When aqueous-phase Si–Br bond breaking by F⁻ attack on a Si(SiH₃)₃–Br cluster representing silicon after halogen etching (associative attack at 1 molar etchant, with 6 more water molecules included explicitly) is calculated with LC-ωPBE-D3(BJ)/SMD//B3LYP-D4 (remark: this method missed its lab check), the Gibbs energy of the reactant complex relative to the separated reactants (25 °C) is 26.5 kJ/mol, the Gibbs energy of the intermediate relative to the separated reactants (adduct, 25 °C) is -25.0 kJ/mol and the Gibbs energy of the product complex relative to the separated reactants (25 °C) is -43.4 kJ/mol.
When cleavage of the Si–O bond in Si(CH₃)₂(OH)-OSi(OH)₃, a molecular model of low-k organosilicate glass, by the HF₂⁻ ion in water (associative attack at 1 molar etchant, with 3 more water molecules included explicitly) is calculated with PBE0-D3(BJ)/SMD//B3LYP-D4 (remark: this method missed its lab check), the Gibbs energy of the reactant complex relative to the separated reactants (25 °C) is -2.3 kJ/mol, the Gibbs energy of the first transition state relative to the separated reactants (Si-F forms, 25 °C) is 66.8 kJ/mol, the Gibbs energy of the intermediate relative to the separated reactants (adduct, 25 °C) is 55.2 kJ/mol and the Gibbs energy of the product complex relative to the separated reactants (25 °C) is 4.2 kJ/mol.
When the aqueous reaction Si(NH₂)(OH)₂-NHSiH₃ + H₂PO₄⁻ (Si–N scission, SiN_x cluster model) (associative attack at 1 molar etchant, with 3 more water molecules included explicitly) is calculated with r2SCAN-D4/SMD//B3LYP-D4 (remark: this method missed its lab check), the Gibbs energy of the reactant complex relative to the separated reactants (25 °C) is -9.9 kJ/mol, the Gibbs energy of the first transition state relative to the separated reactants (Si-O forms, 25 °C) is 17.7 kJ/mol, the Gibbs energy of the first intermediate relative to the separated reactants (adduct, 25 °C) is -34.9 kJ/mol, the Gibbs energy of the second transition state relative to the separated reactants (H transfer, 25 °C) is -9.6 kJ/mol, the Gibbs energy of the second intermediate relative to the separated reactants (adduct, 25 °C) is -14.0 kJ/mol and the Gibbs energy of the third transition state relative to the separated reactants (Si-N breaks, 25 °C) is -2.2 kJ/mol.
We ran ωB97M-V/C-PCM//B3LYP-D4 on aqueous scission of the Si-Si bond in Si(OH)₂-Si by OH⁻ together with N(CH₃)₄⁺ on the edge of a 10-atom silicon cage terminated with H, a cluster model of Si (100) (1 M pre-complexed etchant, +3 explicit H2O, associative route) (remark: this method missed its lab check) and found that its Gibbs energy of the reactant complex relative to the separated reactants (25 °C) is -33.5 kJ/mol, its Gibbs energy of the first transition state relative to the separated reactants (Si-O forms, 25 °C) is 24.9 kJ/mol, its Gibbs energy of the first intermediate relative to the separated reactants (adduct, 25 °C) is -13.7 kJ/mol, its Gibbs energy of the second intermediate relative to the separated reactants (with the bond broken and a new group on the center, 25 °C) is -61.6 kJ/mol, its Gibbs energy of the third transition state relative to the separated reactants (H transfer, 25 °C) is -45.1 kJ/mol and its Gibbs energy of the product complex relative to the separated reactants (25 °C) is -109.2 kJ/mol.
When HF₂⁻-induced Ge–Ge cleavage of GeH₂(GeH₃)-GeH₃ in water (cluster model for Ge) (no further explicit solvent waters, etchant at 1 M, direct pathway, no adduct) is calculated with r2SCAN-D4/SMD//B3LYP-D4 (remark: this method missed its lab check; with so few waters the separated reactants lie too high, so the etchant seems too reactive), the Gibbs energy of the reactant complex relative to the separated reactants (25 °C) is 23.6 kJ/mol, the Gibbs energy of the first transition state relative to the separated reactants (Ge-F forms and Ge-Ge breaks, 25 °C) is 129.1 kJ/mol, the Gibbs energy of the intermediate relative to the separated reactants (with the bond broken and a new group on the center, 25 °C) is 121.9 kJ/mol, the Gibbs energy of the second transition state relative to the separated reactants (H transfer, 25 °C) is 121.4 kJ/mol and the Gibbs energy of the product complex relative to the separated reactants (25 °C) is 37.1 kJ/mol.
We ran r2SCAN-D4/SMD//B3LYP-D4 on F⁻-induced W–O bond scission in the WO₃ model cluster WO₂(OH)-OWO₂OH in water (2 additional explicit waters, etchant concentration 1 mol/L, via initial coordination of the entering group to the metal) (remark: this method missed its lab check; includes the metal's uptake of water; the metal may hold too few waters; forms with a further bridge, which can be much lower, were left out) and found that its Gibbs energy of the reactant complex relative to the separated reactants (25 °C) is -70.7 kJ/mol, its Gibbs energy of the first transition state relative to the separated reactants (W-F forms, 25 °C) is -58.2 kJ/mol, its Gibbs energy of the intermediate relative to the separated reactants (with the bond whole and a new group other than water on the metal, 25 °C) is -94.4 kJ/mol, its Gibbs energy of the second transition state relative to the separated reactants (W-O breaks and H transfer, 25 °C) is -65.5 kJ/mol and its Gibbs energy of the product complex relative to the separated reactants (25 °C) is -77.3 kJ/mol.
When the In-O bond-breaking reaction in wet etching of In silicate by aqueous HCl (cluster model In(OH)₂(H₂O)-OSi(OH)₃) (1 M pre-complexed etchant, +3 explicit H2O, new metal-ligand bond forms first) is calculated with LC-ωPBE-D3(BJ)/SMD//B3LYP-D4 (remark: this method missed its lab check; includes the metal's uptake of water; the metal may hold too few waters; forms with a further bridge, which can be much lower, were left out), the Gibbs energy of the reactant complex relative to the separated reactants (25 °C) is -71.6 kJ/mol, the Gibbs energy of the first transition state relative to the separated reactants (In-Cl forms, 25 °C) is -49.4 kJ/mol, the Gibbs energy of the first intermediate relative to the separated reactants (with the bond whole and a new group other than water on the metal, 25 °C) is -83.1 kJ/mol, the Gibbs energy of the second transition state relative to the separated reactants (2 H transfers, 25 °C) is -61.6 kJ/mol, the Gibbs energy of the second intermediate relative to the separated reactants (with the bond whole and a new group other than water on the metal, 25 °C) is -69.3 kJ/mol and the Gibbs energy of the third transition state relative to the separated reactants (In-O breaks, 25 °C) is -54.3 kJ/mol.
We ran PBE0-D3(BJ)/SMD//B3LYP-D4 on the solution-phase Si-Si bond oxidation of SiF₃-SiH₂F (Si cluster model, oxidizer: H₂O₂, solvent: water) (reactants plus 3 explicit H2O, etchant conc. 1 M, multistep oxidative route) (remark: this method missed its lab check) and found that its Gibbs energy of the reactant complex relative to the separated reactants (25 °C) is 14.7 kJ/mol, its Gibbs energy of the first transition state relative to the separated reactants (Si-O forms, 25 °C) is 23.6 kJ/mol, its Gibbs energy of the first intermediate relative to the separated reactants (with the bond whole, 25 °C) is 11.9 kJ/mol, its Gibbs energy of the second transition state relative to the separated reactants (H transfer, 25 °C) is 15.7 kJ/mol, its Gibbs energy of the second intermediate relative to the separated reactants (with the bond whole, 25 °C) is 14.3 kJ/mol and its Gibbs energy of the third transition state relative to the separated reactants (2 Si-O bonds form, Si-Si breaks, O-O breaks and H transfer, 25 °C) is 26.6 kJ/mol.